Simulation summary

Compound  Symmetry  Theory  Remark  Formation energy referenced to the P4/mmm phases of ZrAgIn2 and ZrAgSn2 [meV atom⁻¹]
Zr2Ag2InSn3  Fmmm  DFT-LDA  doubtful: it includes the strain energy of another functional's geometry  -6.630